Calculated properties

## FeIr2Ga4 in C2/m
HISS results
net magnetic moment μ: 0.37 Bohr magnetons per atom

## MgRuCoSi in F-43m, neutral Si-on-Mg antisite, 32-atom cell, from the pure elements
DFT-PBEsol results
ΔEf: -2.29 eV